Relaxed structures from a DFT study of these cases:
- an N vacancy with added H near the interface of Si2N2O on Si(001)
- an N vacancy near the interface of Si2N2O on Si(001)

They can include metastable forms and reference structures, such as a clean host or a free molecule. Learned potentials proposed many of the starting structures, and made any amorphous part.

A periodic cell (H9N49O25Si161, charge +2), relaxed in r2SCAN:
244
Lattice="11.5491 0 0 0 11.5491 0 -0.0578 0.2343 28.0609" pbc="T T T"
O 7.383 7.49 0.111
N 11.322 0.233 0.179
N 3.503 3.346 0.365
Si 9.491 3.908 0.714
Si 6.534 11.478 0.673
Si 1.382 0.338 0.901
Si 5.108 3.704 0.921
Si 5.917 7.626 0.879
Si 1.374 7.771 0.912
Si 9.698 0.095 0.998
Si 10.485 7.808 0.989
Si 2.075 4.028 1.153
Si 1.9 9.812 2.042
Si 5.81 1.808 2.1
Si 9.625 5.869 2.073
Si 5.965 9.643 2.103
Si 5.597 5.707 2.191
Si 9.521 2.064 2.251
Si 9.758 9.669 2.256
Si 1.667 2.09 2.419
Si 1.923 5.986 2.372
Si 7.651 5.81 3.449
Si 3.898 9.757 3.378
Si 3.805 1.918 3.484
Si 7.619 1.987 3.589
Si 11.471 5.777 3.598
Si 7.787 9.616 3.573
Si 0.092 9.748 3.619
Si 11.352 2.046 3.746
Si 3.831 5.929 3.689
Si 3.825 0.045 4.882
Si 3.829 3.881 4.868
Si 7.667 3.935 4.897
Si 7.679 7.7 4.913
Si 11.527 7.765 4.917
Si 3.863 7.896 4.913
Si 7.694 11.58 4.909
Si 11.504 0.077 5.013
Si 11.467 3.951 5.052
Si 5.738 3.937 6.248
Si 1.92 0.072 6.291
Si 5.753 0.06 6.252
Si 1.922 3.896 6.269
Si 9.532 3.936 6.343
Si 9.597 7.747 6.298
Si 1.919 7.783 6.268
Si 5.763 7.801 6.296
Si 9.57 11.595 6.336
Si 1.913 1.997 7.647
Si 5.754 2.008 7.604
Si 1.929 5.828 7.611
Si 5.725 5.842 7.634
Si 1.89 9.697 7.649
Si 9.569 1.994 7.668
Si 9.572 5.842 7.696
Si 5.753 9.722 7.657
Si 9.565 9.673 7.683
Si 3.839 2.021 8.985
Si 7.643 2.004 9.017
Si 11.52 1.998 8.991
Si 0 5.802 8.983
Si 3.814 5.819 9.01
Si 7.631 5.838 9.034
Si 3.82 9.713 9.012
Si 11.521 9.688 9.013
Si 7.644 9.716 9.051
Si -0.01 7.725 10.323
Si 3.816 7.756 10.327
Si 3.827 0.124 10.356
Si 7.641 0.109 10.404
Si 11.518 0.089 10.354
Si -0.019 3.896 10.392
Si 3.808 3.902 10.405
Si 7.642 3.904 10.413
Si 7.619 7.769 10.37
Si 9.596 7.729 11.636
Si 1.902 0.163 11.707
Si 5.692 7.738 11.729
Si 1.91 7.758 11.688
Si 9.599 11.644 11.713
Si 5.709 0.122 11.772
Si 1.887 3.891 11.8
Si 5.71 3.879 11.795
Si 9.596 3.888 11.755
Si 1.896 9.745 12.943
Si 9.547 5.856 13.049
Si 5.659 9.691 13.02
Si 9.593 9.653 12.95
Si 5.735 5.816 13.119
Si 1.916 5.865 13.098
Si 1.877 1.989 13.246
Si 9.624 1.967 13.156
Si 5.708 2.002 13.251
Si 7.641 9.556 14.222
Si -0.008 9.822 14.257
Si 11.487 5.95 14.363
Si 3.718 9.728 14.385
Si 7.716 1.941 14.526
Si 3.828 5.776 14.511
Si 7.661 5.77 14.475
Si 11.49 2.033 14.644
Si 3.773 1.979 14.698
Si 11.447 7.984 15.625
Si 7.619 11.383 15.614
Si 7.573 7.747 15.727
Si 3.801 7.808 15.722
Si 11.513 4.148 15.824
Si 7.818 3.884 15.904
Si 11.387 11.504 15.896
Si 3.789 11.477 15.989
Si 3.814 3.964 16.079
Si 1.798 7.508 16.87
Si 9.521 8.198 16.91
Si 5.83 10.683 16.95
Si 5.658 8.172 17.097
Si 5.901 3.655 17.223
Si 9.345 11.137 17.156
Si 9.729 4.413 17.333
Si 1.788 4.517 17.264
Si 1.743 11.197 17.251
O 9.315 0.996 18.036
N 1.682 6.165 17.975
N 9.151 9.597 18.035
O 1.696 9.702 18.123
N 6.083 2.181 18.264
H 10.078 3.345 18.293
O 1.43 3.492 18.495
Si 9.784 6.583 18.479
O 5.331 7.259 18.451
N 6.326 4.682 18.615
Si 6.132 0.5 18.77
N 1.572 0.687 18.761
H 0.784 0.225 19.23
N 8.311 7.185 19.16
Si 5.519 5.955 19.421
Si 8.855 1.465 19.51
Si 1.661 2.3 19.52
Si 6.656 3.255 19.499
Si 8.375 8.889 19.485
Si 1.155 6.522 19.645
N 11.096 7.099 19.577
N 4.819 11.206 19.682
Si 1.463 9.402 19.781
Si 3.287 0.316 19.862
N 7.491 0.494 19.898
N 3.329 2.036 19.875
O 6.881 9.407 19.949
N 8.25 3.023 19.981
N 4.11 5.109 19.962
H 7.938 6.711 19.978
N 2.188 7.891 20.255
O 10.153 1.19 20.458
Si 4.119 3.399 20.624
N 2.345 10.635 20.625
Si 11.023 8.491 20.657
O 5.696 3.074 20.817
N 1.351 5.312 20.778
O 6.28 6.433 20.827
Si 5.572 9.993 20.789
N 9.407 8.952 20.871
N 0.789 2.517 21.005
Si 3.022 5.457 21.228
N 4.784 8.575 21.425
Si 7.504 0.353 21.621
Si 10.817 2.099 21.649
Si 8.412 3.288 21.705
O 10.024 3.527 21.812
N 3.063 3.849 21.841
Si 1.345 3.93 21.834
Si 3.135 8.12 21.784
N 6.054 11.126 22.017
H 7.647 4.455 22.118
Si 5.967 7.43 22.105
O 0.051 8.241 22.172
Si 2.394 10.768 22.318
N 8.744 11.012 22.34
Si 8.782 9.328 22.441
O 3.618 0.219 22.536
N 8.04 1.791 22.51
N 3.093 6.573 22.489
N 7.281 8.44 22.667
O 1.059 11.409 22.9
N 2.657 9.251 22.98
Si 5.105 0.336 23.198
N 10.753 1.443 23.252
Si 9.134 0.733 23.446
N 5.155 2.043 23.364
H 6.05 2.508 23.464
N 0.826 4.288 23.453
N 5.413 6.404 23.47
H 7.011 8.65 23.631
Si 11.142 8.096 23.739
Si 0.815 1.094 23.934
O 7.959 6.06 23.87
N 10.555 6.524 23.925
N 9.783 9.157 23.892
N 2.204 2.13 23.961
Si 3.801 5.984 23.993
Si 3.884 2.615 24.317
N 3.507 4.322 24.418
Si 11.334 5.129 24.441
Si 6.544 5.949 24.627
Si 1.903 3.69 24.687
Si 2.258 9.353 24.654
Si 9.23 5.959 24.82
N 0.919 8.239 24.84
N 5.313 11.363 24.793
H 1.896 10.717 24.919
N 8.501 11.56 24.91
N 9.892 4.367 25.008
H 5.217 10.4 25.088
O 6.546 4.439 25.207
Si 9.214 10.036 25.274
N 3.225 6.792 25.401
O 0.586 0.703 25.485
O 3.505 9.287 25.749
O 6.453 7.082 25.796
N 0.679 5.555 25.885
Si 1.531 6.998 25.884
N 4.129 2.09 25.978
Si 5.399 0.962 26.074
N 6.851 1.937 26.136
O 8.081 9.17 26.066
O 8.943 6.688 26.242
N 9.791 1.737 26.304
N 1.638 3.257 26.341
O 10.411 10.494 26.28
Si 8.252 0.977 26.381
Si 9.764 3.435 26.436
Si 10.975 0.479 26.561
Si 6.869 3.606 26.595
Si 7.719 7.696 26.615
Si 3.58 7.934 26.666
Si 2.943 2.445 27.161
N 8.367 3.877 27.349
Si 0.795 4.432 27.272
N 2.014 7.677 27.396
O 5.451 11.627 27.445
O 5.779 4.232 27.569
H 10.026 8.199 27.638
N 10.785 3.982 27.688
O 4.745 8.003 27.74
O 2.405 1.024 27.793
N 8.14 0.285 28.009

A periodic cell (H9N49O25Si161, charge +2), relaxed in r2SCAN:
244
Lattice="11.5491 0 0 0 11.5491 0 -0.0578 0.2343 28.0609" pbc="T T T"
O 7.369 7.493 0.108
N 11.327 0.235 0.167
N 3.499 3.338 0.362
Si 9.489 3.915 0.719
Si 6.538 11.485 0.681
Si 1.382 0.331 0.899
Si 5.103 3.706 0.919
Si 5.904 7.637 0.878
Si 1.361 7.767 0.922
Si 9.703 0.099 0.992
Si 10.475 7.809 0.994
Si 2.074 4.022 1.152
Si 1.896 9.807 2.046
Si 5.813 1.814 2.102
Si 9.617 5.871 2.08
Si 5.963 9.648 2.108
Si 9.524 2.065 2.25
Si 5.587 5.711 2.187
Si 9.755 9.674 2.256
Si 1.667 2.083 2.418
Si 1.917 5.979 2.375
Si 7.642 5.812 3.449
Si 3.895 9.756 3.381
Si 3.805 1.917 3.484
Si 7.621 1.988 3.59
Si 11.465 5.773 3.602
Si 7.786 9.617 3.576
Si 0.088 9.746 3.622
Si 11.353 2.042 3.746
Si 3.826 5.927 3.691
Si 3.822 0.045 4.884
Si 3.827 3.879 4.87
Si 7.664 3.935 4.898
Si 7.676 7.7 4.914
Si 11.524 7.762 4.92
Si 3.86 7.894 4.915
Si 7.693 11.581 4.911
Si 11.502 0.074 5.015
Si 11.466 3.946 5.054
Si 1.918 0.069 6.294
Si 5.75 0.058 6.255
Si 1.92 3.892 6.271
Si 5.736 3.934 6.25
Si 9.53 3.932 6.342
Si 9.594 7.743 6.301
Si 1.916 7.78 6.271
Si 5.761 7.798 6.299
Si 9.568 11.592 6.339
Si 1.911 1.993 7.65
Si 5.751 2.005 7.608
Si 1.927 5.823 7.612
Si 5.724 5.839 7.637
Si 9.566 1.991 7.671
Si 9.572 5.835 7.696
Si 1.888 9.694 7.652
Si 5.751 9.719 7.66
Si 9.563 9.669 7.685
Si 3.837 2.016 8.989
Si 7.641 1.999 9.02
Si 11.518 1.994 8.994
Si -0.002 5.795 8.983
Si 3.812 5.813 9.012
Si 7.632 5.83 9.035
Si 3.818 9.709 9.015
Si 11.518 9.683 9.016
Si 7.642 9.711 9.054
Si -0.011 7.717 10.322
Si 3.813 7.75 10.329
Si 3.824 0.119 10.36
Si 7.641 0.104 10.408
Si -0.021 3.891 10.396
Si 3.804 3.897 10.411
Si 7.637 3.897 10.418
Si 7.624 7.761 10.369
Si 11.516 11.634 10.357
Si 9.598 7.726 11.64
Si 1.899 0.157 11.712
Si 1.905 7.75 11.688
Si 5.696 7.721 11.721
Si 9.598 11.641 11.719
Si 5.708 0.115 11.774
Si 1.883 3.885 11.806
Si 5.706 3.869 11.803
Si 9.593 3.883 11.757
Si 1.894 9.735 12.943
Si 9.544 5.851 13.05
Si 5.67 9.672 13.003
Si 9.607 9.651 12.958
Si 5.728 5.807 13.126
Si 1.912 5.859 13.103
Si 9.622 1.966 13.162
Si 1.873 1.982 13.252
Si 5.697 1.99 13.26
Si 7.646 9.547 14.215
Si 0.002 9.83 14.277
Si 11.48 5.951 14.363
Si 3.735 9.697 14.358
Si 7.711 1.936 14.527
Si 3.82 5.764 14.523
Si 7.659 5.766 14.476
Si 3.761 1.949 14.713
Si 11.486 2.032 14.654
Si 11.455 7.978 15.627
Si 7.619 11.374 15.604
Si 7.574 7.745 15.728
Si 3.796 7.798 15.726
Si 11.511 4.152 15.827
Si 7.807 3.881 15.908
Si 11.392 11.513 15.923
Si 3.755 11.416 15.965
Si 3.797 3.948 16.087
Si 1.797 7.553 16.912
Si 9.526 8.205 16.905
Si 5.823 10.688 16.93
Si 5.654 8.179 17.092
Si 5.887 3.662 17.228
Si 9.344 11.143 17.15
Si 9.723 4.409 17.33
Si 1.774 4.509 17.285
Si 1.734 11.195 17.301
O 9.29 1.016 18.011
N 1.674 6.174 17.993
N 9.153 9.601 18.041
O 1.673 9.597 18.094
N 6.078 2.192 18.276
H 10.079 3.353 18.299
O 1.407 3.461 18.497
Si 9.772 6.581 18.467
O 5.319 7.278 18.458
N 6.306 4.696 18.62
Si 6.152 0.504 18.749
N 1.845 0.661 18.701
N 8.303 7.185 19.155
Si 5.506 5.974 19.427
Si 8.855 1.48 19.49
Si 1.679 2.226 19.48
Si 6.649 3.272 19.507
Si 8.373 8.888 19.477
N 11.082 7.1 19.587
Si 3.319 0.408 19.683
Si 1.141 6.51 19.653
Si 1.364 9.382 19.739
N 4.833 11.209 19.664
N 7.499 0.499 19.889
N 3.359 2.087 19.939
N 8.246 3.035 19.974
N 4.106 5.137 19.996
H 7.935 6.713 19.975
O 6.883 9.408 19.95
N 2.145 7.907 20.279
O 10.137 1.191 20.446
H 3.316 9.944 20.514
N 2.493 10.55 20.59
Si 4.13 3.427 20.669
Si 10.981 8.462 20.686
O 5.714 3.119 20.845
N 1.339 5.305 20.788
O 6.271 6.468 20.83
Si 5.607 10.018 20.796
N 9.378 8.937 20.887
N 0.806 2.492 20.985
Si 3.003 5.459 21.248
N 4.749 8.61 21.428
Si 7.522 0.377 21.61
Si 10.828 2.093 21.617
Si 8.429 3.301 21.693
O 10.043 3.529 21.787
Si 1.346 3.903 21.823
Si 3.1 8.094 21.808
N 3.063 3.871 21.88
N 6.071 11.152 22.015
H 7.684 4.476 22.118
Si 5.946 7.449 22.11
O 0.036 8.244 22.187
N 8.748 11.023 22.339
Si 2.416 10.779 22.36
N 8.046 1.808 22.505
N 3.065 6.57 22.516
Si 8.76 9.341 22.451
O 3.645 11.733 22.6
N 7.244 8.475 22.676
O 1.059 11.469 22.778
N 2.616 9.243 22.978
Si 5.141 0.345 23.219
N 10.751 1.451 23.233
Si 9.136 0.748 23.442
N 5.156 2.052 23.374
N 0.813 4.27 23.447
H 6.042 2.537 23.455
N 5.397 6.412 23.47
H 6.958 8.705 23.631
Si 11.119 8.097 23.753
Si 0.807 1.108 23.899
O 7.952 6.081 23.864
N 10.547 6.521 23.925
N 9.763 9.157 23.899
N 2.203 2.13 23.959
Si 3.791 5.984 24.011
Si 3.877 2.619 24.323
N 3.497 4.327 24.448
Si 11.324 5.12 24.43
Si 6.537 5.965 24.623
Si 1.889 3.69 24.694
Si 2.226 9.354 24.658
Si 9.219 5.963 24.819
H 1.872 10.736 24.836
N 5.356 11.367 24.808
N 0.893 8.245 24.857
N 8.504 11.575 24.907
N 9.879 4.372 25.007
H 5.273 10.403 25.102
O 6.549 4.457 25.207
Si 9.202 10.047 25.279
O 0.568 0.677 25.44
N 3.217 6.821 25.4
O 6.442 7.1 25.79
O 3.453 9.321 25.768
N 0.692 5.537 25.867
Si 1.521 6.995 25.889
N 4.124 2.082 25.979
Si 5.407 0.971 26.085
N 6.852 1.951 26.141
O 8.065 9.185 26.07
O 8.932 6.699 26.237
N 9.795 1.746 26.303
N 1.623 3.235 26.344
O 10.402 10.495 26.283
Si 8.254 0.99 26.383
Si 9.759 3.444 26.439
Si 10.976 0.481 26.548
Si 6.868 3.621 26.596
Si 7.707 7.707 26.613
Si 3.558 7.957 26.675
Si 2.937 2.434 27.162
Si 0.795 4.424 27.272
N 8.364 3.886 27.353
N 1.998 7.671 27.403
O 5.451 11.637 27.456
O 5.77 4.241 27.565
H 10.02 8.196 27.641
N 10.78 3.998 27.687
O 4.734 8.033 27.735
O 2.406 1.009 27.79
N 8.142 0.293 28.007

A periodic cell (H9N49O25Si161, charge +2), relaxed in r2SCAN:
244
Lattice="11.5491 0 0 0 11.5491 0 -0.0578 0.2343 28.0609" pbc="T T T"
O 7.376 7.494 0.108
N 11.321 0.231 0.175
N 3.5 3.338 0.367
Si 9.487 3.911 0.713
Si 6.534 11.477 0.673
Si 1.379 0.332 0.901
Si 5.104 3.703 0.921
Si 5.91 7.632 0.875
Si 1.363 7.77 0.912
Si 9.697 0.096 0.994
Si 10.476 7.81 0.993
Si 2.073 4.025 1.151
Si 1.894 9.809 2.044
Si 5.809 1.808 2.1
Si 9.618 5.871 2.075
Si 5.962 9.645 2.105
Si 9.519 2.065 2.248
Si 5.591 5.71 2.186
Si 9.753 9.672 2.258
Si 1.664 2.087 2.417
Si 1.919 5.985 2.369
Si 7.644 5.812 3.447
Si 3.894 9.758 3.379
Si 3.802 1.917 3.482
Si 7.617 1.988 3.588
Si 11.466 5.777 3.596
Si 7.783 9.618 3.575
Si 0.088 9.749 3.621
Si 11.349 2.045 3.743
Si 3.827 5.93 3.687
Si 3.821 0.047 4.883
Si 3.826 3.881 4.865
Si 7.662 3.936 4.895
Si 7.675 7.702 4.913
Si 11.523 7.765 4.917
Si 3.859 7.896 4.913
Si 7.691 11.583 4.911
Si 11.5 0.078 5.013
Si 11.465 3.95 5.048
Si 5.734 3.937 6.248
Si 1.916 0.074 6.292
Si 5.748 0.062 6.254
Si 1.919 3.896 6.265
Si 9.53 3.936 6.336
Si 9.593 7.748 6.297
Si 1.915 7.785 6.267
Si 5.76 7.802 6.297
Si 9.566 11.598 6.337
Si 1.909 1.999 7.647
Si 5.75 2.01 7.608
Si 1.926 5.828 7.607
Si 5.722 5.842 7.633
Si 1.886 9.699 7.648
Si 9.566 1.999 7.668
Si 9.571 5.839 7.69
Si 5.75 9.725 7.659
Si 9.562 9.674 7.682
Si 3.833 2.024 8.988
Si 7.642 2.009 9.019
Si 11.516 2.002 8.992
Si -0.003 5.801 8.978
Si 3.809 5.819 9.007
Si 7.632 5.835 9.028
Si 3.815 9.715 9.012
Si 11.516 9.689 9.013
Si 7.642 9.718 9.051
Si -0.014 7.722 10.317
Si 3.81 7.756 10.325
Si 3.82 0.126 10.357
Si 7.647 0.114 10.405
Si 11.514 0.092 10.354
Si 3.802 3.907 10.408
Si 7.636 3.908 10.419
Si 11.526 3.901 10.394
Si 7.623 7.764 10.36
Si 9.595 7.73 11.633
Si 9.602 0.098 11.724
Si 1.893 0.163 11.71
Si 5.697 7.725 11.71
Si 1.901 7.759 11.684
Si 5.71 0.127 11.762
Si 1.881 3.9 11.805
Si 5.702 3.889 11.801
Si 9.593 3.897 11.757
Si 1.89 9.742 12.943
Si 9.607 9.649 12.956
Si 5.683 9.68 12.98
Si 5.714 5.825 13.133
Si 1.906 5.874 13.105
Si 9.543 5.863 13.054
Si 1.871 1.995 13.246
Si 5.705 2.004 13.246
Si 9.623 1.98 13.162
Si 7.645 9.55 14.21
Si 3.754 9.712 14.325
Si -0.003 9.817 14.281
Si 11.478 5.984 14.367
Si 7.711 1.941 14.524
Si 3.805 5.813 14.535
Si 7.651 5.774 14.474
Si 3.768 1.965 14.691
Si 11.49 2.047 14.658
Si 7.624 11.378 15.596
Si 7.561 7.749 15.726
Si 3.777 7.849 15.737
Si 11.463 7.976 15.667
Si 11.467 4.188 15.828
Si 7.79 3.884 15.903
Si 3.807 11.425 15.925
Si 11.377 11.512 15.909
Si 3.812 3.967 16.063
Si 9.508 8.215 16.905
Si 5.842 10.692 16.939
Si 1.811 7.898 17.033
Si 5.646 8.186 17.096
Si 5.882 3.655 17.24
Si 1.77 4.457 17.234
Si 9.335 11.148 17.157
Si 1.774 11.267 17.206
Si 9.691 4.415 17.345
O 9.275 1.018 18.014
N 9.135 9.607 18.037
N 1.877 6.271 18.077
O 1.734 9.423 18.061
N 6.063 2.19 18.28
H 10.075 3.354 18.297
H 2.871 6.221 18.356
O 5.283 7.252 18.446
O 1.432 3.457 18.488
Si 9.748 6.588 18.467
N 1.87 0.653 18.622
N 6.308 4.691 18.623
Si 6.127 0.499 18.766
N 8.286 7.192 19.159
Si 5.508 5.961 19.438
Si 8.841 1.467 19.502
Si 1.688 2.193 19.466
Si 6.643 3.264 19.514
Si 8.351 8.899 19.481
N 11.082 7.101 19.559
N 4.821 11.183 19.642
Si 3.275 0.308 19.736
Si 1.116 6.545 19.773
Si 1.452 9.402 19.801
N 7.482 0.493 19.894
N 3.347 2.028 19.948
O 6.86 9.401 19.95
N 8.24 3.027 19.978
N 4.075 5.135 19.966
H 7.921 6.722 19.983
N 2.157 7.887 20.323
O 10.13 1.173 20.444
Si 10.995 8.511 20.649
N 2.375 10.62 20.59
Si 4.105 3.383 20.655
O 5.696 3.124 20.841
N 1.332 5.289 20.819
O 6.273 6.438 20.835
Si 5.548 10.004 20.779
N 9.383 8.954 20.866
N 0.803 2.475 20.969
Si 3.011 5.454 21.27
N 4.771 8.576 21.434
Si 7.496 0.354 21.617
Si 10.829 2.07 21.617
Si 8.428 3.285 21.701
O 10.043 3.507 21.785
Si 1.35 3.87 21.835
Si 3.13 8.125 21.825
N 3.067 3.858 21.875
N 6.043 11.13 22.007
H 7.686 4.462 22.125
Si 5.957 7.436 22.115
O 0.024 8.237 22.158
Si 2.399 10.777 22.285
N 8.731 11.01 22.339
Si 8.768 9.329 22.444
N 8.037 1.792 22.504
N 3.078 6.575 22.523
O 3.615 0.207 22.573
N 7.272 8.441 22.675
O 1.062 11.413 22.871
N 2.635 9.267 22.986
Si 5.104 0.333 23.202
N 10.752 1.432 23.232
Si 9.134 0.734 23.437
N 5.153 2.042 23.369
N 0.814 4.256 23.449
H 6.046 2.508 23.468
N 5.407 6.4 23.476
H 7.007 8.646 23.642
Si 11.133 8.088 23.733
Si 0.813 1.089 23.916
O 7.957 6.063 23.871
N 10.552 6.513 23.915
N 9.778 9.153 23.889
N 2.202 2.127 23.96
Si 3.799 5.978 24.015
Si 3.878 2.61 24.32
N 3.499 4.319 24.439
Si 11.329 5.114 24.427
Si 6.543 5.949 24.629
Si 1.894 3.683 24.697
Si 2.231 9.366 24.656
Si 9.229 5.957 24.819
N 0.911 8.226 24.832
N 5.332 11.358 24.796
H 1.838 10.716 24.936
N 8.507 11.563 24.907
N 9.885 4.364 25.006
H 5.23 10.396 25.09
O 6.546 4.44 25.208
Si 9.215 10.038 25.272
N 3.227 6.793 25.417
O 0.574 0.71 25.47
O 3.481 9.297 25.749
O 6.452 7.083 25.797
N 0.691 5.535 25.866
Si 1.529 6.99 25.88
N 4.125 2.079 25.98
Si 5.401 0.957 26.075
N 6.849 1.937 26.139
O 8.08 9.173 26.064
O 8.945 6.692 26.239
N 9.788 1.739 26.309
N 1.631 3.239 26.349
O 10.414 10.493 26.277
Si 8.251 0.977 26.379
Si 9.759 3.437 26.436
Si 10.974 0.48 26.555
Si 6.866 3.606 26.596
Si 7.719 7.699 26.613
Si 3.566 7.947 26.669
Si 2.941 2.433 27.164
Si 0.794 4.425 27.269
N 8.363 3.88 27.35
N 1.997 7.679 27.394
O 5.449 11.624 27.448
O 5.773 4.231 27.568
H 10.018 8.203 27.642
N 10.78 3.991 27.687
O 4.734 8.022 27.74
O 2.407 1.011 27.797
N 8.139 0.283 28.007

A periodic cell (H9N49O25Si161, charge +1, net moment 1 μB), relaxed in r2SCAN:
244
Lattice="11.5491 0 0 0 11.5491 0 -0.0578 0.2343 28.0609" pbc="T T T"
O 7.376 7.517 0.101
N 11.32 0.234 0.18
N 3.501 3.342 0.375
Si 9.49 3.912 0.726
Si 6.535 11.482 0.679
Si 1.379 0.337 0.902
Si 5.105 3.705 0.928
Si 5.913 7.639 0.877
Si 1.366 7.773 0.919
Si 9.695 0.093 0.996
Si 10.479 7.805 0.992
Si 2.074 4.026 1.161
Si 1.895 9.809 2.044
Si 5.811 1.808 2.105
Si 9.622 5.868 2.082
Si 5.962 9.646 2.108
Si 5.596 5.711 2.188
Si 9.518 2.059 2.253
Si 9.753 9.666 2.255
Si 1.666 2.084 2.422
Si 1.921 5.985 2.375
Si 3.893 9.748 3.38
Si 3.803 1.907 3.486
Si 7.646 5.804 3.452
Si 7.618 1.979 3.594
Si 11.47 5.767 3.602
Si 7.785 9.608 3.575
Si 0.088 9.738 3.619
Si 11.35 2.033 3.746
Si 3.83 5.922 3.69
Si 3.827 3.871 4.867
Si 7.663 3.925 4.899
Si 7.675 7.692 4.915
Si 11.524 7.754 4.919
Si 3.858 7.886 4.915
Si 3.819 11.582 4.883
Si 7.691 11.569 4.911
Si 11.502 0.062 5.012
Si 11.466 3.937 5.051
Si 5.734 3.92 6.25
Si 5.745 11.589 6.249
Si 1.916 0.053 6.293
Si 1.919 3.879 6.269
Si 9.531 3.917 6.34
Si 9.594 7.73 6.298
Si 1.915 7.768 6.27
Si 5.758 7.785 6.297
Si 9.57 11.574 6.333
Si 1.909 1.976 7.647
Si 5.746 1.984 7.599
Si 1.924 5.809 7.611
Si 5.72 5.825 7.634
Si 9.57 1.97 7.661
Si 9.57 5.821 7.692
Si 1.885 9.678 7.653
Si 5.747 9.703 7.658
Si 9.562 9.654 7.682
Si 3.833 1.996 8.986
Si 7.64 1.963 8.998
Si 11.516 1.974 8.992
Si -0.006 5.778 8.982
Si 3.808 5.796 9.01
Si 7.63 5.811 9.027
Si 3.814 9.689 9.016
Si 7.64 9.689 9.046
Si 11.514 9.664 9.017
Si -0.017 7.698 10.324
Si 3.808 7.73 10.331
Si 3.819 0.098 10.359
Si 3.801 3.877 10.404
Si 7.634 3.858 10.381
Si 11.525 3.872 10.391
Si 7.622 7.742 10.362
Si 7.638 11.626 10.401
Si 11.512 11.613 10.358
Si 9.59 7.703 11.641
Si 1.894 0.132 11.714
Si 9.573 3.852 11.728
Si 1.899 7.726 11.692
Si 5.698 7.692 11.714
Si 9.591 11.611 11.719
Si 5.72 3.83 11.769
Si 1.88 3.872 11.802
Si 5.706 11.632 11.768
Si 1.888 9.71 12.949
Si 9.531 5.807 13.025
Si 5.661 9.641 13.003
Si 9.607 9.625 12.969
Si 9.606 1.947 13.144
Si 1.909 5.838 13.111
Si 5.744 5.757 13.088
Si 1.867 1.966 13.243
Si 5.692 1.964 13.243
Si 7.637 9.529 14.218
Si 11.45 5.928 14.342
Si 0.001 9.801 14.295
Si 3.73 9.653 14.363
Si 7.699 1.921 14.52
Si 3.857 5.731 14.483
Si 7.654 5.75 14.463
Si 11.466 2.016 14.63
Si 3.761 1.912 14.697
Si 11.461 7.921 15.611
Si 7.604 11.361 15.603
Si 3.806 7.724 15.698
Si 7.567 7.728 15.734
Si 11.497 4.126 15.807
Si 7.794 3.869 15.903
Si 11.388 11.518 15.914
Si 3.728 11.386 15.956
Si 3.794 3.918 16.054
Si 1.808 7.375 16.781
Si 9.53 8.221 16.88
Si 5.802 10.688 16.928
Si 5.636 8.177 17.08
Si 9.338 11.15 17.142
Si 5.868 3.654 17.222
Si 9.717 4.407 17.315
Si 1.771 4.454 17.258
Si 1.715 11.26 17.319
O 9.278 1.018 18.013
N 1.676 6.068 17.983
N 9.148 9.609 18.034
O 1.554 9.808 18.19
N 6.055 2.2 18.289
H 10.064 3.367 18.306
Si 9.764 6.597 18.439
O 1.415 3.482 18.531
O 5.285 7.302 18.481
N 1.921 0.778 18.64
N 6.287 4.704 18.609
Si 6.123 0.508 18.754
N 8.307 7.195 19.156
Si 5.508 5.981 19.43
Si 8.842 1.488 19.492
Si 1.721 2.251 19.502
Si 6.632 3.285 19.508
H 3.066 7.938 19.514
Si 8.371 8.901 19.473
Si 1.105 6.444 19.572
N 11.092 7.114 19.558
N 4.814 11.206 19.656
Si 3.274 0.367 19.756
Si 1.369 9.56 19.796
N 7.483 0.511 19.891
N 3.369 2.073 20.043
N 8.232 3.046 19.973
N 4.1 5.173 20.019
H 7.955 6.719 19.981
O 6.885 9.419 19.973
N 2.274 7.947 20.173
O 10.13 1.214 20.45
N 2.354 10.696 20.639
Si 4.121 3.44 20.708
Si 11.009 8.475 20.66
N 1.327 5.361 20.818
O 6.295 6.465 20.828
Si 5.566 10.041 20.774
O 5.717 3.17 20.863
N 9.404 8.949 20.874
N 0.806 2.528 21.001
Si 2.996 5.507 21.265
N 4.788 8.605 21.436
Si 7.502 0.378 21.609
Si 10.829 2.117 21.618
Si 8.416 3.306 21.691
O 10.028 3.544 21.795
Si 1.34 3.937 21.837
N 3.054 3.927 21.907
Si 3.174 8.183 21.875
N 6.051 11.154 22.017
H 7.673 4.479 22.125
Si 5.982 7.45 22.106
O 0.084 8.194 22.154
Si 2.399 10.832 22.318
N 8.74 11.03 22.332
Si 8.781 9.349 22.433
N 8.036 1.812 22.505
N 3.066 6.631 22.528
O 3.622 0.23 22.65
N 7.287 8.456 22.684
O 1.056 11.431 22.924
N 2.63 9.308 23.004
Si 5.128 0.358 23.219
N 10.749 1.471 23.237
Si 9.138 0.757 23.429
N 5.164 2.069 23.383
H 6.051 2.549 23.467
N 0.82 4.304 23.466
N 5.406 6.417 23.468
Si 11.149 8.092 23.726
H 7.027 8.654 23.652
Si 0.805 1.134 23.929
O 7.954 6.072 23.872
N 10.546 6.53 23.933
N 9.806 9.175 23.87
N 2.203 2.16 23.97
Si 3.797 6.002 24.012
Si 3.88 2.632 24.324
N 3.511 4.345 24.455
Si 11.327 5.136 24.452
Si 6.538 5.966 24.627
Si 1.902 3.714 24.698
Si 2.223 9.39 24.679
Si 9.222 5.965 24.824
N 0.915 8.236 24.838
N 5.369 11.379 24.81
N 8.519 11.578 24.902
N 9.884 4.378 25.02
H 1.811 10.727 24.985
H 5.268 10.415 25.098
O 6.548 4.462 25.221
Si 9.236 10.053 25.255
N 3.228 6.81 25.42
O 0.576 0.755 25.485
O 6.449 7.112 25.787
O 3.487 9.315 25.754
N 0.677 5.563 25.896
Si 1.53 7.006 25.891
N 4.126 2.093 25.985
O 8.103 9.181 26.047
Si 5.405 0.977 26.085
N 6.854 1.953 26.148
O 8.933 6.693 26.246
N 9.785 1.751 26.322
O 10.431 10.507 26.267
Si 8.251 0.984 26.378
N 1.638 3.269 26.352
Si 9.758 3.448 26.448
Si 10.975 0.497 26.56
Si 6.87 3.621 26.605
Si 7.719 7.717 26.607
Si 3.569 7.962 26.672
Si 2.939 2.447 27.165
Si 0.794 4.439 27.283
N 8.364 3.893 27.363
N 2.003 7.697 27.4
O 5.444 11.643 27.458
O 5.771 4.238 27.574
H 10.027 8.193 27.639
N 10.783 3.991 27.698
O 4.737 8.03 27.743
O 2.399 1.024 27.793
N 8.138 0.281 28.004
